Computed values

ordered Mg0.5Zn0.5Hf0.5Ti0.5N2 in P2/m, monoclinic
functional: PBEsol+DMFT
long-time d-shell moment in the paramagnet (maximum over sites): 0.023 μB
maximum equal-time d-shell moment: 1.296 μB

MnHgCdMgO4 in Cm, monoclinic
functional: PBEsol+DMFT
remark: not the ground state
long-time d-shell moment in the paramagnet (maximum over sites): 4.765 μB
maximum equal-time d-shell moment: 4.789 μB

Ti2Mg in I4/mmm
functional: PBEsol+DMFT
long-time d-shell moment in the paramagnet (maximum over sites): 0.122 μB
maximum equal-time d-shell moment: 1.704 μB
effective mass enhancement: 1.201

Ba2CrSbO6 in Fm-3m
functional: PBEsol+DMFT
long-time d-shell moment in the paramagnet (maximum over sites): 2.935 μB
maximum equal-time d-shell moment: 3.069 μB

InTiY2N in P4/mmm, tetragonal
functional: PBEsol+DMFT
long-time d-shell moment in the paramagnet (maximum over sites): 0.785 μB
maximum equal-time d-shell moment: 1.655 μB
effective mass enhancement: 2.277

Cu5Co4 in I4/mmm, tetragonal
functional: PBEsol+DMFT
long-time d-shell moment in the paramagnet (maximum over sites): 1.106 μB
maximum equal-time d-shell moment: 1.666 μB
effective mass enhancement: 3.100

TiMoC2 in R3m
functional: PBEsol+DMFT
long-time d-shell moment in the paramagnet (maximum over sites): 0.000 μB
maximum equal-time d-shell moment: 1.705 μB
effective mass enhancement: 1.069

PdIr2Cr3Zr6 in Cmmm, orthorhombic
functional: PBEsol+DMFT
long-time d-shell moment in the paramagnet (maximum over sites): 1.374 μB
maximum equal-time d-shell moment: 2.417 μB
effective mass enhancement: 1.818

MoTiN in P31m, trigonal
functional: PBEsol+DMFT
long-time d-shell moment in the paramagnet (maximum over sites): 0.100 μB
maximum equal-time d-shell moment: 1.743 μB
effective mass enhancement: 1.157

Rh7Ga in Fm-3m, on the lattice of Co7Ga
functional: PBEsol+DMFT
long-time d-shell moment in the paramagnet (maximum over sites): 0.070 μB
maximum equal-time d-shell moment: 1.304 μB
effective mass enhancement: 1.135

CrYF6 in Fm-3m, cubic, cell parameters taken from YTiF6
functional: PBEsol+DMFT
long-time d-shell moment in the paramagnet (maximum over sites): 2.942 μB
maximum equal-time d-shell moment: 3.021 μB

NiHfP in P-6m2, hexagonal, +2.4% equibiaxial strain in (0001)
functional: PBEsol+DMFT
long-time d-shell moment in the paramagnet (maximum over sites): 0.037 μB
maximum equal-time d-shell moment: 0.990 μB
effective mass enhancement: 1.081

WMo2B2 in P4/mbm, tetragonal
functional: PBEsol+DMFT
long-time d-shell moment in the paramagnet (maximum over sites): 0.048 μB
maximum equal-time d-shell moment: 1.711 μB
effective mass enhancement: 1.057

PbVO2 in R-3m, rhombohedral, uniaxial strain ∥ [1-100]: +2%
functional: PBEsol+DMFT
long-time d-shell moment in the paramagnet (maximum over sites): 1.949 μB
maximum equal-time d-shell moment: 2.167 μB

Zn2NbMg in Fm-3m, cubic
functional: PBEsol+DMFT
long-time d-shell moment in the paramagnet (maximum over sites): 0.685 μB
maximum equal-time d-shell moment: 1.959 μB
effective mass enhancement: 1.421

NiCo2Si6 in P-3m1, trigonal
functional: PBEsol+DMFT
long-time d-shell moment in the paramagnet (maximum over sites): 0.037 μB
maximum equal-time d-shell moment: 1.268 μB
effective mass enhancement: 1.081

Ca2CrO4 in I4/mmm
functional: PBEsol+DMFT
long-time d-shell moment in the paramagnet (maximum over sites): 1.692 μB
maximum equal-time d-shell moment: 2.253 μB
effective mass enhancement: 3.428

WNb3O8 in Pm-3m, cubic, uniaxial strain ∥ [111]: +0.8%
functional: PBEsol+DMFT
long-time d-shell moment in the paramagnet (maximum over sites): 1.454 μB
maximum equal-time d-shell moment: 1.897 μB
effective mass enhancement: 3.406

Ge2MnSe4 in R-3m, rhombohedral, under 3 GPa pressure
functional: PBEsol+DMFT
long-time d-shell moment in the paramagnet (maximum over sites): 3.835 μB
maximum equal-time d-shell moment: 3.968 μB

Co6RuFe2La3 in C2/m, monoclinic
functional: PBEsol+DMFT
long-time d-shell moment in the paramagnet (maximum over sites): 2.013 μB
maximum equal-time d-shell moment: 2.466 μB

Al3CuRhPt in I4/mmm, tetragonal
functional: PBEsol+DMFT
long-time d-shell moment in the paramagnet (maximum over sites): 0.075 μB
maximum equal-time d-shell moment: 1.093 μB
effective mass enhancement: 1.051

Ag2MnPbSe4 in I-42m
functional: PBEsol+DMFT
long-time d-shell moment in the paramagnet (maximum over sites): 4.335 μB
maximum equal-time d-shell moment: 4.401 μB

Sn2Au3AgPd6 in Cm, monoclinic
functional: PBEsol+DMFT
long-time d-shell moment in the paramagnet (maximum over sites): 0.017 μB
maximum equal-time d-shell moment: 0.654 μB
effective mass enhancement: 1.018

Co3Ni2Ag in P4/mmm, tetragonal
functional: PBEsol+DMFT
long-time d-shell moment in the paramagnet (maximum over sites): 1.452 μB
maximum equal-time d-shell moment: 1.808 μB
effective mass enhancement: 3.824

ordered Ta0.5Nb0.5Co2Al3 in I4/mmm, tetragonal
functional: PBEsol+DMFT
long-time d-shell moment in the paramagnet (maximum over sites): 0.208 μB
maximum equal-time d-shell moment: 1.698 μB
effective mass enhancement: 1.367

VMoS3Se in P3m1, trigonal
functional: PBEsol+DMFT
long-time d-shell moment in the paramagnet (maximum over sites): 0.498 μB
maximum equal-time d-shell moment: 1.817 μB
effective mass enhancement: 1.473

ordered Ta2.5Nb0.5Rh in P-4m2, tetragonal
functional: PBEsol+DMFT
long-time d-shell moment in the paramagnet (maximum over sites): 0.058 μB
maximum equal-time d-shell moment: 1.720 μB
effective mass enhancement: 1.043

PtTiZr in P4/nmm, tetragonal
functional: PBEsol+DMFT
long-time d-shell moment in the paramagnet (maximum over sites): 0.067 μB
maximum equal-time d-shell moment: 1.629 μB
effective mass enhancement: 1.075

GaCoFe4 in P4/mmm, tetragonal
functional: PBEsol+DMFT
long-time d-shell moment in the paramagnet (maximum over sites): 2.336 μB
maximum equal-time d-shell moment: 2.640 μB

RbCrS2 in R3m, +1% biaxial strain in the (10-10) plane
functional: PBEsol+DMFT
long-time d-shell moment in the paramagnet (maximum over sites): 3.160 μB
maximum equal-time d-shell moment: 3.358 μB

NiPtNb2 in P4/mmm, tetragonal
functional: PBEsol+DMFT
long-time d-shell moment in the paramagnet (maximum over sites): 0.097 μB
maximum equal-time d-shell moment: 1.732 μB
effective mass enhancement: 1.203

AlRhIrSc in I-4m2, tetragonal
functional: PBEsol+DMFT
long-time d-shell moment in the paramagnet (maximum over sites): 0.050 μB
maximum equal-time d-shell moment: 1.175 μB
effective mass enhancement: 1.034